First-principles data

We ran r2SCAN+U on CrRhO3 [R3c] and found that its formation energy is -1.68 eV per atom.
We ran r2SCAN+U+rVV10 on iron(II) bromide [No. 58] and found that its formation energy is -0.79 eV per atom. In experiments on FeBr2 (P-3m1), the formation enthalpy is -249.8 kJ/mol, or -0.863 eV/atom (298 K).